Calculations on gaseous CrCpF⁺ (quartet, cation of: (cyclopentadienyl)fluorochromium) with ωB97X-D3(BJ) yield a shortest Cr-C distance (center to ligand) of 2.161 Å, a longest Cr-C distance (center to ligand) of 2.216 Å, a Cr-F distance of 1.732 Å and a Cp-Cr-F angle of 151 degrees.